scalar-relativistic r2SCAN gives a pair of neutral In and Ir atoms in vacuum (best candidate found for the electronic ground state) an excitation energy from the lowest to the next electron configuration found at 0.4 Å of 0.11 eV, an excitation energy from the lowest to the next electron configuration found at 0.45 Å of 0.29 eV, an excitation energy from the lowest to the next electron configuration found at 0.5 Å of 0.21 eV, an excitation energy from the lowest to the next electron configuration found at 1.1 Å of 0.81 eV, an excitation energy from the lowest to the next electron configuration found at 1.5 Å of 0.85 eV and an excitation energy from the lowest to the next electron configuration found at 1.6 Å of 0.41 eV.

rev-vdW-DF2 predicts that SiH₂* → SiH* + H* on Ir(111) (remark: not checked against measurements) has a ΔE_rxn (species adsorbed separately) of -0.92 eV.

transition-state theory on HSE06-D3(BJ)//r2SCAN+rVV10 predicts that the etch step (*O)2TiF2 + HCl(g) → (*O)TiClF2 + *OH (HCl breaking the Ti-O back bond; once the site has reacted with 1 HF; Ti in place of the reacting Si atom; the site also has a dative bond to *OH) on low-cristobalite SiO₂(101) carrying 4.9 single silanol (≡Si–OH) sites per nm² (in-plane cell area of 1.63 nm²) (remark: r2SCAN+rVV10 missed its lab check on barriers) has a log10(r/s⁻¹) for barrier crossing per vacant site from the gas at 1 Torr and 25 °C of -3.9, a log10(r/s⁻¹) for barrier crossing per vacant site from the gas at 1 Torr and 250 °C of -1.3, a log10(r/s⁻¹) for barrier crossing per vacant site from the gas at 1 Torr and 600 °C of 0.2, a decadic logarithm of the barrier-crossing rate constant in s⁻¹ from the adsorbed state at 25 °C of 0.7, a decadic logarithm of the barrier-crossing rate constant in s⁻¹ from the adsorbed state at 250 °C of 5.5 and a decadic logarithm of the barrier-crossing rate constant in s⁻¹ from the adsorbed state at 600 °C of 8.0.

ωB97X-D3(BJ) predicts that Mo(C₆H₆)(CO)₂ + SiH₄ → MoH(C₆H₆)(SiH₃)(CO)₂ (gas phase, oxidative addition) (remark: the bond is only partly broken in the product) has a molar reaction entropy Δ_rS at T = 298 K and p = 1 bar of -146.7 J/(mol K) and a zero-point vibrational energy contribution to the heat of reaction of 8.7 kJ/mol.

PBE0-D3(BJ) gives the gas-phase reaction cyclo[CH(SiI3)CHCHCHCH] → cyclo[C(SiI2)CHCHCHCH] + HI (remark: not checked against measurements) a reaction enthalpy at 298 K of 264.7 kJ/mol and a molar reaction entropy at 298 K, 1 bar of 157 J/(mol K).

scalar-relativistic CCSD(T) gives an isolated pair of neutral Rb and Ba atoms (lowest electronic state found, head-on collision, by centre-of-mass energy) (remark: not checked against measurements) a minimum internuclear distance at a collision energy of 1000 eV of 0.703 Å.

rev-vdW-DF2 predicts that the reaction CHCOH* → CCOH* + H* on Ru(10-11) (remark: not checked against measurements) has a ΔE_rxn (species adsorbed separately) of -0.17 eV.

PBE0-D3(BJ) predicts that gaseous [Mo(OMe)5]2 (remark: a ground state's spin is unsure) has an energy of the triplet relative to the singlet of 0.4 kJ/mol.

r2SCAN with spin–orbit coupling + Boltzmann transport with a constant relaxation time gives BaPdSb₂ (Cmcm, no. 63) (r2SCAN-optimized geometry with lattice parameters a < c < b) (remark: the same calculation in r2SCAN missed its lab check on Hall coefficients for a constant mean free path; without dispersion, so weakly bound layers or chains may lie too far apart; so anisotropic that a polycrystal's value can lie far from the mean) a low-field ordinary Hall constant at 295 K for a field applied along the a direction (positive if hole-like) of -5.13 ×10⁻¹⁰ m³/C, an initial slope dρ_H/dB of the ordinary Hall resistivity for B ∥ b at 295 K (negative if electron-like) of 2.56 ×10⁻¹⁰ m³/C, a low-field ordinary Hall coefficient R_H at 295 K for B ∥ c of 10.2 ×10⁻¹⁰ m³/C and a direction-averaged ordinary low-field Hall coefficient R_H at 295 K (negative for electrons) of 2.53 ×10⁻¹⁰ m³/C.

B2GP-PLYP-D3(BJ)//ωB97X-D3(BJ) gives the gas-phase dissociative electron attachment e⁻ + c-C3F6 → C3F5⁻ (SMILES F[C]1C(F)(F)C1(F)F) + F (parent molecule: hexafluorocyclopropane) (remark: not checked against measurements) a 0 K thermochemical threshold energy of 2.15 eV.

r2SCAN+rVV10 gives one H2 molecule in sp²-bonded amorphous BN (bottleneck of one cell, ring = 7 B + 7 N, d(bottleneck center–nearest atom) = 2 Å in the unperturbed host, guest–host d_min = 1.93 Å for H···N) (remark: the glass is a bond-switching model; for the intact gas, which may also react with the glass) a jump length across the barrier of 5.5 Å, a maximum net displacement of a glass atom in the jump over the barrier of 0.1 Å, a saddle-point energy of that single hop relative to its higher-energy endpoint (lower-precision settings) of 0.89 eV and a saddle-point energy of that single hop relative to its lower-energy endpoint (lower-precision settings) of 1.65 eV.

LAK ΔSCF on r2SCAN geometries predicts that an O atom (neighbours Ga at 1.85 Å (which has 4 O), Ga at 1.97 Å (5 O), In at 2.13 Å (6 O); 2.36 Å from the defect) at an O vacancy holding one H (charge +1; as H on metal; the missing O was bonded to 2 Ga and 1 Zn; nearest metals Ga at 1.9 Å, Zn at 1.9 Å, Ga at 2.4 Å, Ga at 2.4 Å and Ga at 3.4 Å) in amorphous In-Ga-Zn-O (In:Ga:Zn = 2:1:1) (remark: not checked against measurements; a learned potential made the glass; without the cell's charged background, about 0.2 eV higher per unit of positive charge) has a ΔBE(O 1s) relative to the O mean in the defect-free film of 0.34 eV.